Computed values

Formula; Symmetry; Theory; Shear modulus (Hill average) [GPa]; Young's modulus (Hill average) [GPa]; Energy of mixing from BaBePH and BaBeAsH in the P3m1 structure [meV/atom]; Poisson's ratio (Hill average); Longitudinal speed of sound in a polycrystal [km/s]; Transverse speed of sound in a polycrystal [km/s]
Ba₃Be₃As₂PH₃; R3; HSE06; 45.00; 107.6; -0.118; 0.196; 4.967; 3.055